DFT results

With PBEsol with the coupling to phonons, we obtain for B2 MgRh a linear specific heat coefficient of 2.73 mJ/(mol K²).
With PBEsol with the coupling to phonons, we obtain for C4 Mo2 Sc1 Ti1 [P-3m1] a linear specific heat coefficient of 20.72 mJ/(mol K²).
Calculations on SrAuGe3 [I4mm] with PBEsol with the coupling to phonons yield a linear specific heat coefficient of 4.55 mJ/(mol K²).
Calculations on B2 La1 Ru3 [P6/mmm] with PBEsol with the coupling to phonons yield a linear specific heat coefficient of 13.97 mJ/(mol K²).
With PBEsol with the coupling to phonons, we obtain for MnP-type zirconium monotelluride [Pnma] a linear specific heat coefficient of 2.67 mJ/(mol K²).
Calculations on Ga3 Ge1 Zr4 [Pmm2] with PBEsol with the coupling to phonons yield a linear specific heat coefficient of 12.07 mJ/(mol K²).
With PBEsol with the coupling to phonons, we obtain for Cu1 H1 La1 Sn1 [P-3m1] a linear specific heat coefficient of 4.48 mJ/(mol K²).
With PBEsol with the coupling to phonons, we obtain for Al1 B1 Mo2 [P63/mmc] a linear specific heat coefficient of 8.72 mJ/(mol K²).
With PBEsol with the coupling to phonons, we obtain for NaCl-type scandium monoxide a linear specific heat coefficient of 4.19 mJ/(mol K²).
With PBEsol with the coupling to phonons, we obtain for BaNF [C2/m] a linear specific heat coefficient of 2.23 mJ/(mol K²).
Calculations on Cd6 In5 [P4/mmm] with PBEsol with the coupling to phonons yield a linear specific heat coefficient of 17.09 mJ/(mol K²).
Calculations on Cd2 Pb3 [I4/mmm] with PBEsol with the coupling to phonons yield a linear specific heat coefficient of 12.56 mJ/(mol K²).